Relaxed structures from a DFT study of Ga on As's site near the interface of Al2O3 on As-terminated GaAs(001)

They can include metastable forms and reference structures, such as a clean host or a free molecule. Learned potentials proposed many of the starting structures, and made any amorphous part.

A periodic cell (Al112As111Ga97H8O156, charge +1, net moment 1 μB), relaxed in HSE06:
484
Lattice="11.3358 11.3358 0 -11.3358 11.3358 0 -0.0883 -0.3394 31.3893" pbc="T T T"
As -1.715 3.508 0.027
As -1.672 14.829 0.01
As 1.1 6.524 0.247
As -3.812 7.35 0.322
As -7.708 14.873 0.264
As 3.619 14.884 0.262
As 1.137 17.883 0.254
As -3.757 18.706 0.271
As -10.465 11.764 0.384
As 0.869 11.751 0.379
H 0.032 5.47 0.503
H 0.06 16.835 0.496
As -1.006 21.382 0.549
As -1.014 10.041 0.555
As 4.87 10.202 0.711
As -6.482 10.195 0.76
As -4.771 11.956 0.931
As 6.575 11.964 0.899
Ga -2.699 16.663 1.339
Ga -2.779 5.311 1.394
Ga -0.2 2.525 1.598
Ga -0.16 13.883 1.618
Ga 2.719 5.31 1.661
Ga 5.372 14.038 1.738
Ga -5.928 14.074 1.739
Ga 2.71 16.634 1.692
Ga 0.038 8.081 1.791
Ga 5.921 8.236 1.817
Ga 0.062 19.434 1.792
Ga -5.453 8.203 1.892
Ga 2.759 11.035 1.873
Ga -8.579 11.075 1.904
Ga -2.759 10.962 2.078
Ga 8.576 10.963 2.062
As -4.198 15.365 2.933
As 4.258 6.81 2.957
As 7.061 15.329 2.998
As 1.294 3.891 3.112
As -1.506 6.706 3.114
As -1.47 18.043 3.102
As 4.231 18.097 3.059
As 1.44 9.493 3.24
As 1.328 15.207 3.152
As -1.401 12.522 3.293
As 4.124 12.52 3.271
As 9.931 12.516 3.294
As -7.178 12.582 3.324
As 1.454 20.852 3.254
As 7.15 9.557 3.435
As -4.195 9.568 3.459
Ga -5.669 16.724 4.373
Ga -0.104 5.287 4.545
Ga 5.642 16.678 4.507
Ga 2.916 8.097 4.58
Ga 0.003 10.987 4.624
Ga 5.607 11.056 4.641
Ga -2.933 13.946 4.568
Ga 8.387 13.917 4.571
Ga -0.06 16.648 4.559
Ga 2.867 19.426 4.632
Ga -0.025 22.299 4.625
Ga 2.543 2.511 4.664
Ga -2.795 8.059 4.722
Ga -5.723 11.065 4.691
Ga 2.712 13.89 4.684
Ga -2.772 19.397 4.699
Ga -6.888 15.163 5.768
As 1.421 6.668 5.947
As -1.505 3.932 6.033
As -7.119 9.576 6.05
As 4.219 9.579 6.029
As 7.042 12.461 6.031
As -1.48 15.277 6.029
As 4.222 15.296 6.003
As -4.299 18.024 6.003
As 1.393 18.032 6.007
As -4.311 6.696 6.052
As -1.395 9.555 6.054
As -10.006 12.359 6.12
As 1.371 12.4 6.08
As -4.3 12.505 6.053
As -1.407 20.888 6.067
Ga 5.664 8.161 7.402
Ga -2.857 11.005 7.448
Ga 8.459 10.989 7.434
Ga 5.614 13.867 7.44
Ga -0.131 2.462 7.45
Ga -2.899 5.311 7.492
Ga 0.018 8.129 7.455
Ga -5.697 8.161 7.464
Ga -8.533 10.957 7.51
Ga 2.806 10.987 7.478
Ga -5.777 13.839 7.548
Ga -0.072 13.828 7.453
Ga -2.898 16.646 7.469
Ga 2.805 16.663 7.469
Ga 0.006 19.458 7.454
Ga 2.565 5.458 7.699
As 1.324 3.812 8.924
As -1.436 6.733 8.858
As 4.262 6.732 8.866
As 1.405 9.538 8.881
As -4.27 9.576 8.869
As 7.052 9.563 8.863
As -7.114 12.368 8.93
As -1.456 12.404 8.891
As 4.231 12.424 8.865
As 9.846 12.386 8.905
As -4.289 15.226 8.909
As 1.373 15.228 8.867
As 7.028 15.234 8.901
As -1.453 18.068 8.857
As 4.214 18.093 8.887
As 1.382 20.865 8.9
Ga -0.083 5.312 10.328
Ga -2.852 8.15 10.294
Ga 2.797 8.143 10.332
Ga -0.043 10.945 10.293
Ga -5.664 10.981 10.336
Ga 5.656 11.015 10.284
Ga -2.873 13.804 10.332
Ga 2.799 13.821 10.297
Ga 8.432 13.81 10.323
Ga -5.676 16.65 10.329
Ga -0.053 16.641 10.287
Ga 5.634 16.683 10.305
Ga -2.858 19.479 10.289
Ga 2.799 19.477 10.339
Ga -0.053 22.275 10.299
Ga -8.519 13.78 10.354
As -1.523 3.925 11.736
As -4.253 6.729 11.731
As 1.381 6.69 11.723
As -7.11 9.583 11.719
As -1.472 9.555 11.737
As 4.236 9.594 11.689
As -9.968 12.347 11.704
As 1.386 12.362 11.677
As -7.113 15.263 11.723
As -1.5 15.275 11.725
As 4.22 15.268 11.703
As 1.371 18.029 11.722
As -4.253 18.067 11.737
As -1.485 20.885 11.74
As -4.254 12.389 11.771
As 7.067 12.387 11.763
Ga -0.1 2.436 13.038
Ga -0.091 13.772 13.024
Ga -0.086 8.079 13.122
Ga -5.653 8.2 13.097
Ga 5.682 8.209 13.087
Ga 2.821 10.996 13.143
Ga -5.651 13.886 13.131
Ga 5.672 13.894 13.115
Ga -0.089 19.409 13.12
Ga 2.797 5.299 13.184
Ga -8.512 10.99 13.166
Ga -2.847 10.966 13.237
Ga 8.479 10.967 13.23
Ga 2.794 16.635 13.17
Ga -2.908 5.323 13.265
Ga -2.897 16.652 13.26
As 1.352 3.759 14.447
As 1.354 15.095 14.442
As 4.289 6.802 14.502
As 1.371 9.488 14.464
As -7.092 12.515 14.504
As 4.242 12.513 14.492
As 4.286 18.128 14.504
As 1.364 20.818 14.472
As -4.307 9.532 14.633
As 7.026 9.533 14.632
As -1.389 12.416 14.56
As 9.936 12.412 14.564
As -1.441 6.721 14.676
As -4.304 15.212 14.703
As 7.024 15.21 14.699
As -1.442 18.056 14.679
Ga -0.12 5.028 15.915
Ga 2.824 8.167 15.911
Ga 0.102 10.957 15.925
Ga -5.685 11.124 15.925
Ga 5.648 11.127 15.919
Ga -0.119 16.36 15.913
Ga 2.823 19.497 15.914
Ga 0.097 22.291 15.929
Ga -8.551 13.823 16.011
Ga 2.783 13.82 16.003
Ga -5.851 16.643 16.037
Ga 5.481 16.638 16.039
Ga -2.805 8.218 16.144
Ga -2.804 13.753 16.112
Ga 8.525 13.756 16.11
Ga -2.806 19.552 16.142
As 1.921 6.06 16.997
As 1.923 17.389 16.999
As -7.659 10.193 17.157
As -1.798 10.171 17.154
As 3.677 10.195 17.155
As 9.531 10.171 17.156
As 3.675 4.359 17.44
As -9.477 11.921 17.408
As 1.86 11.921 17.406
As 3.675 15.684 17.441
As -1.209 3.58 17.518
As -4.284 6.67 17.516
As -1.206 14.915 17.52
As -4.284 18.006 17.516
As -4.306 12.347 17.567
As 7.023 12.35 17.565
H -5.4 13.431 17.752
H 5.929 13.432 17.751
H 1.463 6.337 18.409
H 1.46 17.66 18.412
Al -2.632 5.202 18.596
Al -2.632 16.536 18.595
Al -1.307 9.84 19.42
Al -1.307 21.174 19.42
Al -7.106 10.251 19.504
Al 4.23 10.25 19.503
O -1.598 6.109 19.697
Al -4.946 7.384 19.731
Al 6.389 7.383 19.731
O -1.598 17.444 19.696
O -0.443 8.33 19.953
O -6.281 8.718 20.008
O 5.054 8.716 20.006
O -0.443 19.665 19.953
O -2.935 10.127 20.125
O 8.4 10.127 20.124
O -6.037 11.613 20.096
O 5.298 11.612 20.093
O -3.147 4.333 20.155
O 2.226 7.477 20.243
O -8.771 10.297 20.182
O 2.564 10.296 20.179
O -3.148 15.668 20.156
O 2.227 18.814 20.243
Al -4.069 11.46 20.284
Al 7.266 11.46 20.281
O -8.611 13.315 20.271
O 2.724 13.315 20.267
Al 1.181 9.065 20.4
O 0.057 10.647 20.42
Al -9.858 11.897 20.419
Al 1.477 11.897 20.418
O -5.859 14.573 20.426
O 5.477 14.574 20.422
Al 1.181 20.401 20.401
O 0.057 21.982 20.421
O -6.215 6.249 20.458
O 5.121 6.248 20.46
O 0.259 1.953 20.61
O 0.359 4.625 20.628
O -3.079 12.933 20.563
O 8.257 12.933 20.561
Al -6.896 13.12 20.581
Al 4.439 13.121 20.575
O 0.259 13.29 20.611
O 0.359 15.961 20.628
Al -7.4 7.544 20.708
Al 3.934 7.542 20.707
O 2.843 4.671 20.819
Al 1.551 5.897 20.805
O -3.595 7.743 20.794
O 7.741 7.742 20.792
Al -4.088 14.399 20.815
Al 7.247 14.399 20.811
O 2.843 16.007 20.816
Al 1.551 17.234 20.802
Al 1.532 3.257 20.947
Al -1.448 4.756 20.926
Al -1.747 7.419 20.919
Al 1.532 14.593 20.946
Al -1.447 16.091 20.926
Al -1.747 18.753 20.918
Al 4.592 4.686 21.139
Al 4.592 16.022 21.135
Al -1.352 1.658 21.287
Al -1.352 12.993 21.288
Al -3.463 9.239 21.856
Al 7.872 9.239 21.853
O -1.643 3.266 22.064
O -1.732 8.901 22.145
O -4.13 10.919 22.116
O 7.204 10.919 22.112
O -1.643 14.601 22.065
O -1.732 20.236 22.143
O -1.594 6.054 22.175
O 1.056 9.044 22.173
O -1.594 17.39 22.174
O 1.057 20.38 22.174
O -9.56 11.95 22.287
O 1.777 11.95 22.285
O 4.4 13.031 22.345
O -7.567 7.72 22.441
O 3.767 7.718 22.44
Al -0.405 10.12 22.383
O -6.936 13.03 22.351
Al -0.405 21.456 22.382
O 1.331 6.363 22.519
O -1.19 11.738 22.5
O 10.146 11.738 22.499
O 1.333 17.699 22.517
O -4.325 14.239 22.59
O 7.011 14.242 22.586
O 1.476 3.437 22.892
O 1.48 14.773 22.891
O -6.484 15.852 22.855
O 4.851 15.853 22.851
Al 2.076 7.91 23.016
O -7.199 10.239 22.965
O 4.139 10.238 22.957
Al -7.93 11.724 23.027
Al 3.409 11.724 23.021
Al 2.077 19.246 23.018
O -4.652 8.527 23.166
O 6.683 8.525 23.163
Al -6.392 8.81 23.269
Al 4.943 8.809 23.267
Al -2.768 3.062 23.411
Al -5.886 13.947 23.44
Al 5.449 13.948 23.435
Al -2.767 14.396 23.413
Al 1.344 1.793 23.569
Al 1.348 13.128 23.567
Al 1.312 5.051 23.705
Al -3.817 11.563 23.744
Al 7.516 11.564 23.739
Al 1.315 16.388 23.703
Al -1.797 5.933 23.898
Al -1.796 17.267 23.897
O -0.132 10.327 24.187
O -2.693 12.885 24.228
O 8.64 12.886 24.224
O -0.134 21.662 24.187
O -2.844 4.509 24.36
O -5.315 12.272 24.362
O 6.018 12.273 24.355
O -2.844 15.845 24.361
O -2.577 7.392 24.458
Al -1.285 11.745 24.527
Al 10.047 11.744 24.522
O -8.596 12.47 24.498
O 2.745 12.468 24.492
O -2.576 18.726 24.454
O -0.033 1.795 24.61
Al 4.608 5.052 24.587
O -0.236 5.361 24.65
O 2.765 5.594 24.584
O -2.675 10.419 24.559
O 8.659 10.419 24.552
O -0.027 13.131 24.611
Al 4.608 16.39 24.582
O -0.233 16.695 24.646
O 2.768 16.935 24.582
O 2.064 8.48 24.67
O 2.064 19.817 24.672
Al -4.588 7.671 24.815
Al 6.747 7.668 24.811
O -6.4 8.247 24.939
O 4.935 8.244 24.936
O -6.365 14.656 24.95
O 4.973 14.659 24.945
O -5.047 5.939 25.012
O -5.046 17.273 25.014
Al -2.211 8.892 25.331
Al -2.211 20.229 25.323
Al 0.786 9.519 25.392
Al 0.784 20.856 25.394
Al -3.837 4.896 25.823
Al -7.845 9.008 25.799
Al 3.491 9.007 25.798
Al -3.835 16.231 25.827
O 4.255 10.6 25.948
O -7.087 10.601 25.95
Al -5.724 11.704 25.992
Al 5.616 11.706 25.987
Al -8.479 11.88 26.181
Al 2.864 11.879 26.175
O -3.751 8.519 26.262
O 7.583 8.525 26.25
O -0.6 8.753 26.287
O -0.603 20.09 26.286
Al -0.017 1.98 26.385
Al 2.74 6.033 26.366
O -9.421 10.346 26.39
O 1.921 10.344 26.386
Al -0.006 13.316 26.388
Al 2.745 17.374 26.367
O 4.155 5.039 26.476
Al -0.509 5.118 26.482
O -1.024 11.854 26.505
O 10.304 11.854 26.508
O 4.156 16.375 26.473
Al -0.505 16.453 26.477
O -2.344 5.613 26.597
O -2.336 16.945 26.594
Al -6.593 14.725 26.722
Al 4.743 14.726 26.716
O 1.705 1.863 26.823
O -6.875 12.854 26.832
O 4.466 12.857 26.825
O 1.719 13.201 26.814
O -4.356 11.39 26.929
O 6.993 11.403 26.916
O 1.147 16.954 26.945
O -0.707 3.463 26.971
O 1.145 5.613 26.951
O 3.175 7.683 26.957
O -0.699 14.8 26.97
O -4.774 15.178 26.959
O 6.561 15.181 26.957
O 3.179 19.023 26.961
Al -3.61 8.412 27.987
Al 7.725 8.404 27.973
Al -0.209 8.691 28.1
Al -0.215 20.028 28.1
Al -0.994 11.657 28.272
Al 10.328 11.652 28.275
Al -2.501 5.656 28.371
O -7.545 14.496 28.415
O 3.782 14.494 28.412
Al -2.494 16.986 28.369
O -3.899 6.75 28.5
O -3.902 18.074 28.467
Al 1.711 2.353 28.563
O -0.78 5.515 28.638
O -1.916 8.613 28.616
Al -4.39 11.472 28.64
Al 6.949 11.472 28.627
Al 1.739 13.696 28.554
O -0.774 16.849 28.639
O -1.923 19.942 28.613
O -0.132 1.771 28.737
O 1.048 7.623 28.672
Al 2.966 7.713 28.748
O 0.204 10.345 28.665
Al -6.881 12.741 28.733
Al 4.46 12.739 28.725
O -0.108 13.107 28.721
Al -4.518 14.914 28.728
Al 6.814 14.917 28.725
O 1.047 18.962 28.668
O 0.197 21.682 28.668
Al 2.963 19.054 28.751
O -2.853 4.03 28.874
Al 1.056 5.741 28.876
O -2.852 15.365 28.877
Al 1.061 17.08 28.868
Al -0.784 3.545 29.038
O -6.19 11.104 29.009
O 5.152 11.104 28.979
O -5.089 13.269 28.983
O 6.245 13.273 28.978
Al -0.761 14.877 29.037
O 1.072 3.898 29.131
O 2.916 5.904 29.068
O 8.802 11.344 29.112
O -2.522 11.362 29.109
O -8.668 12.238 29.07
O 2.679 12.235 29.066
O 1.089 15.238 29.122
O 2.92 17.244 29.056
O -4.209 9.547 29.219
O 7.108 9.533 29.201
O -6.495 7.81 29.302
O 4.846 7.796 29.283
O -8.4 9.438 29.383
O 2.951 9.434 29.365
O -5.66 16.207 29.403
O 5.671 16.211 29.397
Al 1.764 10.755 29.546
Al 3.916 4.499 29.616
Al -9.585 10.76 29.55
Al 3.912 15.836 29.614
Al -5.227 6.588 29.739
Al 6.121 6.585 29.719
Al 4.768 9.554 29.715
Al -6.595 9.562 29.751
Al -2.523 9.742 29.945
Al 8.791 9.717 29.953
H 6.864 11.814 30.837
H -4.503 11.803 30.863

A periodic cell (Al112As111Ga97H8O156), relaxed in HSE06:
484
Lattice="11.3358 11.3358 0 -11.3358 11.3358 0 -0.0883 -0.3394 31.3893" pbc="T T T"
As -1.764 3.486 -0.002
As -1.667 14.825 0.004
As 1.087 6.513 0.236
As 1.137 17.878 0.25
As -3.82 7.358 0.317
As -7.701 14.867 0.263
As 3.621 14.881 0.258
As -3.76 18.701 0.271
As 0.872 11.748 0.375
As -10.471 11.773 0.391
H 0.016 5.464 0.495
H 0.06 16.831 0.495
As -1.006 21.381 0.548
As -1.014 10.043 0.553
As 4.87 10.187 0.712
As -6.498 10.211 0.773
As -4.78 11.963 0.939
As 6.573 11.953 0.896
Ga -2.701 16.652 1.345
Ga -2.789 5.307 1.375
Ga -0.231 2.539 1.578
Ga -0.156 13.881 1.616
Ga 2.7 5.295 1.665
Ga 5.374 14.03 1.736
Ga 2.715 16.635 1.69
Ga 0.031 8.075 1.781
Ga 5.907 8.21 1.825
Ga -5.942 14.07 1.776
Ga 0.069 19.436 1.792
Ga -5.457 8.22 1.893
Ga 2.76 11.022 1.869
Ga -8.58 11.119 1.937
Ga -2.764 10.967 2.077
Ga 8.571 10.952 2.064
As -4.188 15.362 2.938
As 4.268 6.765 2.971
As 7.058 15.327 2.994
As 1.254 3.869 3.075
As -1.525 6.71 3.097
As 1.334 15.206 3.15
As -1.464 18.041 3.098
As 4.231 18.103 3.056
As 1.445 9.477 3.233
As 1.452 20.861 3.249
As -1.392 12.519 3.29
As 4.126 12.509 3.268
As 9.922 12.513 3.283
As 7.149 9.539 3.431
As -7.225 12.636 3.372
As -4.207 9.586 3.465
Ga -5.658 16.672 4.424
Ga -0.115 5.285 4.513
Ga 5.643 16.68 4.501
Ga 2.918 8.068 4.57
Ga 0.009 10.976 4.615
Ga 5.609 11.039 4.639
Ga -2.929 13.936 4.571
Ga 8.387 13.912 4.567
Ga -0.055 16.648 4.559
Ga 2.87 19.441 4.629
Ga -0.024 22.31 4.628
Ga -2.802 8.069 4.712
Ga -5.735 11.109 4.689
Ga 2.716 13.883 4.68
Ga -2.761 19.392 4.705
Ga 2.538 2.691 4.765
Ga -6.945 15.188 5.818
As 1.404 6.659 5.933
As -1.503 3.927 6.025
As -4.312 6.698 6.047
As -1.388 9.549 6.049
As -7.116 9.593 6.045
As 4.222 9.557 6.023
As 7.041 12.451 6.026
As -1.47 15.273 6.028
As 4.225 15.293 5.999
As -4.274 18.018 5.999
As 1.401 18.038 6.004
As -10.004 12.376 6.082
As 1.377 12.39 6.075
As -4.283 12.505 6.069
As -1.401 20.888 6.059
Ga -0.131 2.435 7.439
Ga 0.022 8.113 7.437
Ga 5.667 8.13 7.396
Ga -2.85 11.005 7.431
Ga 8.457 10.973 7.43
Ga -0.064 13.821 7.45
Ga 5.616 13.859 7.435
Ga -2.896 5.306 7.48
Ga -5.695 8.173 7.454
Ga -8.527 11 7.494
Ga 2.813 10.97 7.468
Ga -5.735 13.939 7.509
Ga -2.879 16.648 7.478
Ga 2.81 16.664 7.464
Ga 0.02 19.47 7.452
Ga 2.574 5.359 7.609
As 4.252 6.676 8.822
As 1.31 3.794 8.92
As -1.435 6.728 8.852
As 1.411 9.519 8.871
As 7.048 9.545 8.858
As -4.262 9.579 8.864
As -7.073 12.405 8.891
As -1.441 12.391 8.89
As 4.234 12.413 8.86
As 9.838 12.374 8.903
As -4.234 15.218 8.935
As 1.383 15.224 8.864
As 7.03 15.23 8.895
As -1.43 18.074 8.858
As 4.22 18.097 8.881
As 1.401 20.884 8.889
Ga -0.08 5.3 10.313
Ga -2.85 8.147 10.284
Ga 2.81 8.106 10.297
Ga -0.029 10.933 10.283
Ga -5.666 10.999 10.31
Ga 5.659 11 10.278
Ga -8.504 13.769 10.327
Ga -2.84 13.801 10.344
Ga 2.806 13.813 10.291
Ga 8.432 13.804 10.317
Ga -5.663 16.639 10.308
Ga -0.039 16.641 10.286
Ga 5.638 16.682 10.298
Ga -2.851 19.473 10.285
Ga 2.807 19.487 10.33
Ga -0.047 22.273 10.292
As -1.521 3.919 11.732
As -4.248 6.726 11.727
As 1.385 6.678 11.712
As -1.465 9.548 11.732
As -7.097 9.59 11.71
As 4.237 9.57 11.672
As -9.957 12.345 11.695
As 1.396 12.352 11.674
As -7.105 15.255 11.71
As -1.472 15.271 11.737
As 4.226 15.264 11.7
As 1.384 18.033 11.719
As -4.248 18.058 11.732
As -1.478 20.882 11.738
As -4.242 12.384 11.766
As 7.067 12.378 11.76
Ga -0.092 2.431 13.028
Ga -0.071 13.766 13.029
Ga -0.078 8.07 13.111
Ga -5.647 8.201 13.088
Ga 5.689 8.201 13.079
Ga 2.831 10.979 13.131
Ga -5.643 13.881 13.119
Ga 5.676 13.887 13.112
Ga -0.082 19.406 13.117
Ga 2.805 5.289 13.17
Ga -8.505 10.987 13.157
Ga -2.841 10.962 13.229
Ga 8.485 10.963 13.224
Ga 2.802 16.634 13.166
Ga -2.903 5.317 13.258
Ga -2.887 16.646 13.254
As 1.357 3.755 14.443
As 1.369 15.091 14.447
As 4.294 6.794 14.495
As 1.376 9.48 14.46
As -7.084 12.511 14.499
As 4.248 12.501 14.488
As 4.295 18.128 14.502
As 1.371 20.816 14.47
As -4.3 9.528 14.631
As 7.031 9.528 14.628
As -1.38 12.411 14.559
As 9.943 12.41 14.561
As -1.435 6.716 14.672
As -4.297 15.207 14.699
As 7.029 15.204 14.698
As -1.435 18.051 14.678
Ga -0.115 5.024 15.911
Ga 2.83 8.159 15.905
Ga 0.108 10.952 15.921
Ga -5.68 11.12 15.922
Ga 5.654 11.119 15.918
Ga -0.111 16.356 15.913
Ga 2.828 19.493 15.911
Ga 0.102 22.289 15.925
Ga -8.544 13.819 16.004
Ga 2.796 13.813 16.003
Ga -5.846 16.636 16.03
Ga 5.488 16.635 16.036
Ga -2.799 8.214 16.138
Ga -2.797 13.75 16.108
Ga 8.532 13.752 16.108
Ga -2.801 19.549 16.138
As 1.928 6.053 16.996
As 1.933 17.382 17.003
As -7.656 10.19 17.157
As -1.791 10.164 17.154
As 3.682 10.188 17.154
As 9.537 10.167 17.154
As 3.682 4.352 17.438
As -9.472 11.92 17.408
As 1.867 11.916 17.406
As 3.687 15.679 17.443
As -1.207 3.581 17.519
As -4.28 6.67 17.517
As -1.204 14.915 17.523
As -4.283 18.005 17.516
As -4.3 12.342 17.568
As 7.029 12.344 17.566
H -5.393 13.426 17.755
H 5.934 13.426 17.754
H 1.472 6.33 18.409
H 1.471 17.65 18.417
Al -2.629 5.202 18.598
Al -2.631 16.537 18.596
Al -1.306 9.838 19.42
Al -1.305 21.174 19.419
Al 4.229 10.25 19.502
Al -7.106 10.253 19.504
O -1.597 6.109 19.703
Al -4.945 7.385 19.731
Al 6.389 7.382 19.73
O -1.599 17.445 19.699
O -0.443 8.329 19.958
O -6.28 8.72 20.01
O 5.054 8.716 20.008
O -0.442 19.665 19.957
O -2.934 10.128 20.126
O 8.402 10.128 20.125
O -6.038 11.615 20.097
O 5.296 11.613 20.092
O -3.147 4.334 20.159
O 2.225 7.476 20.247
O -8.77 10.299 20.186
O 2.565 10.295 20.181
O -3.149 15.67 20.158
O 2.227 18.817 20.246
Al -4.067 11.462 20.278
Al 7.268 11.461 20.274
O -8.612 13.316 20.276
O 2.723 13.317 20.268
Al 1.181 9.066 20.403
O 0.058 10.648 20.421
Al -9.859 11.898 20.422
Al 1.477 11.898 20.416
O -5.859 14.574 20.429
O 5.477 14.575 20.422
Al 1.181 20.403 20.404
O 0.058 21.983 20.422
O 5.12 6.248 20.461
O -6.215 6.251 20.459
O 0.258 1.955 20.613
O 0.357 4.625 20.634
O -3.078 12.935 20.564
O 8.257 12.934 20.562
Al -6.897 13.121 20.583
Al 4.439 13.122 20.574
O 0.258 13.291 20.611
O 0.357 15.962 20.632
Al -7.4 7.546 20.71
Al 3.934 7.543 20.709
O 2.842 4.671 20.824
Al 1.55 5.897 20.81
O -3.595 7.744 20.797
O 7.74 7.743 20.793
Al -4.088 14.399 20.817
Al 7.247 14.399 20.813
O 2.841 16.008 20.816
Al 1.55 17.236 20.803
Al -1.449 4.757 20.932
Al -1.748 7.419 20.925
Al 1.531 14.594 20.948
Al -1.449 16.093 20.928
Al -1.748 18.755 20.921
Al 1.53 3.257 20.955
Al 4.592 4.686 21.142
Al 4.591 16.023 21.134
Al -1.353 1.658 21.29
Al -1.352 12.995 21.289
Al -3.464 9.243 21.856
Al 7.871 9.241 21.853
O -1.643 3.266 22.067
O -1.733 8.903 22.147
O -4.129 10.923 22.116
O 7.203 10.921 22.11
O -1.643 14.603 22.067
O -1.734 20.237 22.145
O -1.596 6.055 22.181
O 1.056 9.045 22.175
O -1.597 17.391 22.177
O 1.055 20.382 22.177
O -9.564 11.954 22.292
O 1.776 11.953 22.285
O 4.4 13.032 22.344
O -7.569 7.723 22.443
O 3.766 7.719 22.442
Al -0.406 10.123 22.385
O -6.936 13.031 22.353
Al -0.408 21.457 22.386
O 1.329 6.363 22.523
O -1.189 11.74 22.501
O 10.145 11.739 22.501
O 1.331 17.7 22.517
O -4.325 14.239 22.592
O 7.009 14.242 22.588
O 4.849 15.855 22.849
O 1.471 3.439 22.9
O 1.479 14.775 22.893
O -6.483 15.853 22.857
Al 2.075 7.91 23.019
O -7.203 10.242 22.965
O 4.139 10.24 22.953
Al -7.933 11.728 23.03
Al 3.408 11.725 23.019
Al 2.075 19.247 23.02
O -4.655 8.531 23.166
O 6.681 8.526 23.163
Al -6.395 8.815 23.271
Al 4.941 8.811 23.268
Al -2.77 3.063 23.414
Al -5.886 13.946 23.444
Al 5.447 13.948 23.436
Al -2.767 14.398 23.416
Al 1.34 1.794 23.578
Al 1.347 13.129 23.571
Al 1.307 5.054 23.715
Al -3.816 11.565 23.745
Al 7.516 11.565 23.737
Al 1.312 16.39 23.706
Al -1.8 5.934 23.907
Al -1.799 17.268 23.901
O -0.13 10.33 24.188
O -2.692 12.886 24.23
O 8.639 12.886 24.226
O -0.138 21.661 24.191
O -2.85 4.511 24.36
O -5.314 12.273 24.366
O 6.018 12.275 24.356
O -2.848 15.846 24.362
O -2.582 7.397 24.455
Al -1.284 11.747 24.533
Al 10.045 11.745 24.534
O -8.596 12.472 24.501
O 2.746 12.467 24.491
O -2.578 18.729 24.455
O -0.035 1.793 24.622
Al 4.606 5.052 24.59
O 2.765 5.596 24.587
O -2.674 10.421 24.56
O 8.655 10.42 24.553
O -0.027 13.132 24.616
Al 4.604 16.392 24.582
O -0.235 16.698 24.648
O 2.765 16.94 24.583
O -0.239 5.368 24.659
O 2.064 8.482 24.671
O 2.061 19.819 24.674
Al -4.59 7.674 24.816
Al 6.745 7.67 24.812
O 4.933 8.247 24.937
O -6.402 8.251 24.941
O 4.964 14.66 24.943
O -5.052 5.942 25.009
O -6.371 14.655 24.951
O -5.048 17.274 25.015
Al -2.213 8.894 25.333
Al -2.214 20.23 25.327
Al 0.785 9.521 25.393
Al 0.78 20.856 25.398
Al -3.843 4.898 25.824
Al -7.848 9.013 25.802
Al 3.489 9.01 25.801
Al -3.837 16.232 25.831
O 4.257 10.602 25.947
O -7.089 10.605 25.952
Al -5.725 11.707 25.998
Al 5.617 11.709 25.989
Al -8.481 11.885 26.186
Al 2.866 11.882 26.176
O -3.754 8.526 26.261
O 7.579 8.526 26.252
O -0.6 8.753 26.285
O -0.607 20.091 26.289
Al -0.023 1.979 26.403
Al 2.742 6.033 26.373
O -9.422 10.349 26.389
O 1.925 10.345 26.383
Al -0.005 13.316 26.397
Al 2.743 17.377 26.371
O 4.157 5.04 26.477
Al -0.513 5.127 26.5
O 10.297 11.849 26.508
O -1.024 11.852 26.504
O 4.154 16.378 26.471
Al -0.507 16.456 26.483
O -2.355 5.624 26.589
O -2.339 16.947 26.595
Al -6.597 14.725 26.725
Al 4.739 14.727 26.716
O 1.706 1.871 26.82
O -6.876 12.856 26.837
O 4.466 12.859 26.825
O 1.724 13.206 26.809
O -4.358 11.392 26.935
O 6.993 11.408 26.919
O 1.146 16.957 26.945
O -0.721 3.467 26.969
O 1.15 5.61 26.954
O 3.176 7.684 26.957
O -0.703 14.802 26.966
O -4.777 15.176 26.958
O 6.553 15.181 26.953
O 3.176 19.028 26.962
Al -3.614 8.423 27.987
Al 7.718 8.402 27.975
Al -0.21 8.692 28.101
Al -0.222 20.028 28.106
Al 10.321 11.647 28.277
Al -0.993 11.655 28.272
Al -2.51 5.671 28.364
O -7.566 14.497 28.416
O 3.774 14.497 28.409
Al -2.498 16.987 28.372
O -3.91 6.761 28.494
O -3.908 18.071 28.463
Al 1.724 2.365 28.561
O -0.784 5.529 28.61
O -1.918 8.616 28.613
Al -4.395 11.469 28.648
Al 6.947 11.476 28.631
Al 1.749 13.701 28.55
O -0.775 16.85 28.633
O -1.93 19.941 28.615
O -0.135 1.77 28.714
O 1.05 7.626 28.669
Al 2.969 7.714 28.749
O 0.207 10.345 28.661
Al -6.887 12.741 28.743
Al 4.459 12.741 28.729
O -0.103 13.107 28.706
Al -4.521 14.913 28.73
Al 6.808 14.925 28.725
O 1.042 18.962 28.668
O 0.191 21.681 28.669
Al 2.958 19.06 28.754
O -2.863 4.046 28.858
Al 1.053 5.745 28.885
O -2.857 15.366 28.875
Al 1.059 17.082 28.875
Al -0.794 3.541 29.035
O -6.197 11.104 29.013
O 5.152 11.107 28.98
O -5.097 13.271 28.984
O 6.241 13.28 28.976
Al -0.758 14.875 29.041
O 1.058 3.9 29.13
O 2.915 5.904 29.068
O 8.796 11.338 29.114
O -2.52 11.365 29.11
O -8.674 12.237 29.066
O 2.679 12.234 29.06
O 1.09 15.24 29.118
O 2.919 17.248 29.051
O 7.098 9.53 29.202
O -4.206 9.557 29.219
O -6.505 7.821 29.305
O 4.846 7.794 29.28
O -8.415 9.442 29.388
O 2.955 9.436 29.361
O -5.666 16.205 29.397
O 5.664 16.219 29.39
Al 1.767 10.754 29.547
Al 3.913 4.498 29.626
Al -9.597 10.767 29.563
Al 3.908 15.839 29.615
Al -5.235 6.598 29.738
Al 6.119 6.582 29.721
Al 4.776 9.552 29.715
Al -6.616 9.57 29.767
Al -2.523 9.745 29.949
Al 8.781 9.711 29.963
H 6.864 11.803 30.833
H -4.517 11.815 30.869
